With HSE06 hybrid DFT, we obtain for a Ge substitutional on N in wurtzite GaN (charge +2, spin 3/2, about C3v symmetry, nucleus: Ga with 3 N at 1.90 Å and 1 Ge at 2.41 Å, 2.41 Å from the atom with the most spin) (remark: the isotropic part lacks core polarization) an isotropic ⁶⁹Ga hyperfine coupling a of -59.9 MHz and an axial ⁶⁹Ga hyperfine coupling b (A∥ = a + 2b) of 15.3 MHz. With transition-state theory on CCSD(T)//PBE0-D3(BJ), we obtain for the gas-phase reaction Sc(OMe)3 → ScH(OMe)2 + HCHO (remark: not checked against measurements; the saddle lies below the separated products) a log10 of the high-pressure rate constant in s⁻¹ (200 °C) of -11.9, a log10 of the high-pressure rate constant in s⁻¹ (300 °C) of -6.6 and a log10 of the high-pressure rate constant in s⁻¹ (400 °C) of -3.0. With rev-vdW-DF2, we obtain for Cu(111) with adsorbed NH a net Bader charge on the adsorbate of -0.73 e, a work function change on adsorption (one adsorbate per 0.9 nm²) of -0.23 eV and a highest harmonic wavenumber of the adsorbate of 3393 cm-1. Calculations on the aqueous cleavage of the Si-F bond of Si(SiH3)3-F (a cluster model of silicon after a halogen's etch) by OH⁻ (6 further explicit waters, etchant at 1 mol/L, associative path) with r²SCAN-D4/SMD//B3LYP-D4 (remark: this method missed its lab check; in ωB97M-V/SMD it lies below a neighboring minimum, so is no barrier from that side) yield a Gibbs energy of the first transition state relative to the separated reactants (Si-O forms and H transfer, 25 °C) of 11.6 kJ/mol. With r2SCAN meta-GGA, we obtain for an O atom (bonded to 1 Ga and 3 Zn; 3.19 Å from the defect) at an O vacancy (charge 0; the missing O was bonded to 1 Ga and 2 Zn; nearest metals Zn at 1.5 Å, Ga at 1.6 Å, Zn at 1.8 Å, Zn at 3.4 Å and In at 3.6 Å) in amorphous In-Ga-Zn oxide (In:Ga:Zn = 1:1:4) (remark: not checked against measurements; a learned potential made the glass; with the core hole its sign may differ) an initial-state O 1s binding-energy shift (relative to its element's mean in the defect-free film) of 0.23 eV and an initial-state O 1s binding-energy shift (relative to the same atom without the defect) of -0.01 eV. With r²SCAN+rVV10, we obtain for a free-standing (112) film of 8 cation layers cut from tetragonal (P42/nmc) Hf0.5Zr0.5O2 (indexed on a 3.6 × 3.6 × 5.2 Å cell, Hf and Zr in alternate planes, 2×1 cell, bare) (remark: not checked against measurements; it may have no barrier to the lower form; only metastable; the k-mesh can miss a band edge) an ionisation energy (mean of both faces) of 6.41 eV, an electron affinity (mean of both faces) of 2.36 eV and a theoretical band gap (counting any surface states) of 4.0 eV. With scalar-relativistic CCSD(T), we obtain for a free pair of neutral vanadium and iridium atoms (lowest state identified, atoms colliding head-on, vs. initial relative kinetic energy) (remark: not checked against measurements) a distance of closest approach (at 300 eV) of 0.847 Å, a distance of closest approach (at 1000 eV) of 0.636 Å and a distance of closest approach (at 3000 eV) of 0.4565 Å. Calculations on a rearranged form of bare β-Ga2O3(010), after replacing 2.9 O per nm² by S (periodic surface cell, 1.37 nm² in area) with r²SCAN+rVV10 yield a shift of the vacuum level from the unmodified surface (against the potential deep in the slab) of 0.18 eV. Calculations on the reaction O-H* + Ru(acac)3 → O-Ru(acac)2* + Hacac (Ru(acac)3 = tris(acetylacetonato)ruthenium) at a full inhibitor layer of (dimethylamino)trimethylsilane (bound by SiMe3(NMe2) + H* → SiC3H9* + C2H7N; 0.7 per nm²) on methylated amorphous SiO2 with 2.8 × 10¹⁴ Si-CH3/cm² and 1.4 × 10¹⁴ OH/cm² (SiOCH model) (1.45 nm² periodic slab, gas held at 10 Pa) with transition-state theory on HSE06-D3(BJ)//r²SCAN+rVV10 (remark: not checked against measurements; an unconfirmed saddle; one patch of a glass that a learned potential made; the slab may have a lower form; with estimated vibrations) yield a log10 of the reverse rate constant in s⁻¹ (250 °C) of 12.3 and a log10 of the reaction probability per collision (250 °C) of -15.3. Calculations on an O atom (neighbours Zn at 1.87 Å (which has 4 O), Zn at 1.99 Å (4 O), Zn at 2.06 Å (5 O), In at 2.24 Å (5 O)) in low-density amorphous InGaZnO4 (4.75 g/cm³) (quenched, defect-free, sample ID 3, 1 eV broadening applied, energy calibrant: measured ZnO peak) with r²SCAN with a full core hole (remark: such values missed their lab check; a learned potential made the glass) yield an onset of the O K-edge absorption (where the cross-section reaches 0.25 Mb) of 531.55 eV, a centroid of the O K-edge absorption (over 528 to 548 eV) of 538.77 eV, a peak energy of the O K-edge absorption (1st of 3 peaks) of 533.9 eV, a peak energy of the O K-edge absorption (2nd of 3 peaks) of 538.0 eV and a peak energy of the O K-edge absorption (3rd of 3 peaks) of 542.5 eV. With r2SCAN meta-GGA, we obtain for interstitial Au in α-Si3N4 (P31c) a distance from the Au atom to its nearest neighbour, N (charge +1) of 2.24 Å, a distance from the Au atom to its nearest neighbour, N (charge 0) of 2.41 Å, a distance from the Au atom to its nearest neighbour, N (charge -1) of 2.63 Å, a distance from the Au atom to its nearest neighbour, Si (charge -3) of 2.46 Å and a distance from the Au atom to its nearest neighbour, Si (charge -5) of 2.53 Å. With r²SCAN+rVV10, we obtain for a full inhibitor layer of butanethiol (bound by BuSH + NH2* → C4H9S* + NH3) on a-Si2N2O with NH2, OH and NH surface densities of 1.7, 3.4 and 3.4 nm⁻² (in-plane cell area 1.18 nm², areal density of 1.7 molecules/nm²) (remark: this method missed its lab check on layers' densities and losses; another form might fill its gaps; one patch of a glass that a learned potential made; the slab has a lower form; this layer may not form) a mean reaction energy per molecule of -0.26 eV and a reaction energy of putting back the most weakly held molecule of -0.22 eV.